Simulation summary

formula  space group  functional  remark  enthalpy of mixing ΔH_mix from the Cmmm end members TiV₅ and ZrV₅ [meV per atom]
ZrTiV₁₀  C2/m, monoclinic  DFT-LDA  doubtful: it includes the strain energy of another functional's geometry  3.466